Calculated properties

According to PET-MAD-S 1.6 (machine-learned potential), MoBaS$_{4}$ (space group I4$_{1}$/a) has a min. optical phonon freq. at Γ (imag. as negative) of 19.62 cm^-1.
At the MACE-MPA-0 (machine-learned potential) level, Pt$_{2}$Mg (space group Fd$\bar{3}$m) shows a min. optical phonon freq. at Γ (imag. as negative) of -32.90 cm^-1.
At the PBEsol level, In$_{2}$NiCo (space group P3m1) (on the lattice of AgNiIn2) (remark: doubtful) shows a Fermi-surface average of v$_{F}$ of 1.885 10⁵ m/s.
At the BEEF-vdW level, Zr2Fe3Ni (space group R-3m) (remark: not the ground state; doubtful) shows a heat of formation of -0.27 eV per atom.